First-principles data

Calculations on the (11-20) surface of NiAs-type CrSb (P63/mmc) (6.0 Å film) with DFT (PBE) yield a work function of 4.45 eV.

Calculations on a P atom occupying a N lattice site in Zr2CN (P-6m2) (substitution level 1/8) with DFT (PBEsol) yield a lattice constant a of 3.251 Å, a lattice constant c of 11.06 Å, a mean distance from the doped site to its 8 nearest neighbours of 2.551 Å and a change in volume per atom of 3.141 %.

Calculations on a neutral Sb vacancy in NaBeSb (P63/mmc) (under -1.6% of biaxial strain in the (0001) plane, 24-atom cell) with PBE0 (remark: doubtful: the step to a band edge, which was taken from another method's bands, may not hold here) yield a calculated gap between filled and empty levels of 0.000 eV.

Calculations on the (10-10) CdI2-type rhodium ditelluride surface (slab thickness = 16.9 Å) with DFT-LDA yield a calculated band gap of 0.00 eV. Measurements on bulk RhTe2 (phase not stated) find a band gap of 0 eV (a metal, no gap).

With HSE06@PBE, we obtain for a neutral missing O atom in calcite-type gallium orthoborate (40-atom host supercell) a calculated widest gap near the Fermi level of 4.049 eV and a calculated gap between filled and empty levels of 4.049 eV.

Calculations on the (100) surface of HfO2 (P42/nmc) (10.7 Å film) with DFT (PBEsol) yield an ionization potential of 5.74 eV.

With SevenNet-0 (machine-learned potential), we obtain for InGaPAs (Pmn21) a volume of 24.8 Å³/atom.

Calculations on the (11-20) surface of Ga2NAs (R3m) (5.4 Å film) with MACE-MPA-0 (machine-learned potential) yield a surface energy of 0.46 J/m2.

Calculations on a Bi atom occupying a Mn lattice site in Rb2MnS2 (Ibam) (substitution level 1/6) with r2SCAN+rVV10 (remark: not the ground state) yield a net spin moment of the cell of 26 μB and a largest spin moment on one atom of 4.226 μB.

Calculations on ilmenite-type silver bismuthate with DFT (PBEsol) (remark: doubtful) yield a density of states within about 0.4 eV of the Fermi level of 0.242 states/eV per atom.

Calculations on a (110) film of Cs2PtBr6 (about 8 Å thick, with H for the outermost Br) with r2SCAN+rVV10 yield a calculated smallest direct gap of 2.800 eV.

Calculations on GeCN2O (Cc) with DFT (PBEsol) yield a formation energy of -0.26 eV/atom.